DFT results

r2SCAN gives Hg substituting for Na in NaTlO2 (P63/mmc) (1 in 8) a lattice parameter along the a axis of 3.367 Å, a c-axis length of 11.31 Å, a mean dopant-site bond length (CN = 6) of 2.485 Å and a relative change in volume per atom of 1.562 %.

PBEsol gives a (100) film of ScHfCu (about 8 Å thick) a lattice parameter along the a axis of 3.140 Å, a b lattice parameter of 11.33 Å, an average nearest-neighbor distance of 2.718 Å and a distance between the outermost atomic planes of 6.122 Å.

HSE06 predicts that substitutional sodium on the titanium site in ramsdellite titanium(IV) oxide (1/8 substitution) has a lattice parameter along the a axis of 9.952 Å, a b lattice parameter of 2.987 Å, a c-axis length of 4.932 Å, a mean dopant-site bond length (CN = 6) of 2.274 Å and a relative change in volume per atom of 7.579 %.

r2SCAN gives substitutional tantalum on the zirconium site (site 2 of 3) in Zr2S3 (#163) (1/16 substitution) a lattice parameter along the a axis of 6.266 Å, a c-axis length of 12.24 Å, a mean dopant-site bond length (CN = 6) of 2.497 Å and a relative change in volume per atom of -1.337 %.

r2SCAN predicts that substitutional arsenic on the sulfur site (site 2 of 4) in Mg3Zn3S4Te2 (#156) (1/12 substitution) has a lattice parameter along the a axis of 4.035 Å, a c-axis length of 20.61 Å, a mean dopant-site bond length (CN = 4) of 2.426 Å and a relative change in volume per atom of 0.204 %.

r2SCAN gives Hg substituting for Ag in delafossite AgAlO2 (R-3m) (1 in 7) a lattice parameter along the a axis of 2.883 Å, a c-axis length of 18.63 Å, a mean dopant-site bond length (CN = 2) of 2.266 Å and a relative change in volume per atom of 1.504 %.

r2SCAN predicts that As substituting for Te (site 6 of 6) in Cd3HgZn2Te6 (P3m1) (16.7% As) has a lattice parameter along the a axis of 4.444 Å, a c-axis length of 22.20 Å, a mean dopant-site bond length (CN = 4) of 2.628 Å and a relative change in volume per atom of -4.155 %.

r2SCAN+D3(BJ) gives MoVS4 (#12) a lattice parameter along the a axis of 24.63 Å, a b lattice parameter of 3.166 Å, a c-axis length of 5.504 Å, a density ρ of 4.367 g cm⁻³, an average nearest-neighbor distance of 2.353 Å and a conventional unit cell angle β of 102.8 °.

r2SCAN predicts that substitutional arsenic on the selenium site (next to 4 Zn) in CdZn3Se2Te2 (#25) (1/8 substitution) has a lattice parameter along the a axis of 4.208 Å, a b lattice parameter of 4.248 Å, a c-axis length of 12.08 Å, a mean dopant-site bond length (CN = 4) of 2.411 Å and a relative change in volume per atom of -0.244 %.

r2SCAN predicts that substitutional lutetium on the strontium site in SrS3 (strontium trisulfide) (#41) (doped with 12.5% lutetium) has a lattice parameter along the a axis of 7.001 Å, a b lattice parameter of 7.955 Å, a c-axis length of 7.024 Å, a mean dopant-site bond length (CN = 9) of 3.026 Å and a relative change in volume per atom of -2.888 %.

r2SCAN predicts that substitutional strontium on the calcium site in Ca2RuIr3Si4 (#115) (1/8 substitution) has a lattice parameter along the a axis of 4.162 Å, a c-axis length of 9.737 Å, a mean dopant-site bond length (CN = 18) of 3.261 Å and a relative change in volume per atom of 0.631 %.

r2SCAN predicts that In7As2Sb5 (#12) has a lattice parameter along the a axis of 7.252 Å, a b lattice parameter of 4.187 Å and a c-axis length of 24.72 Å.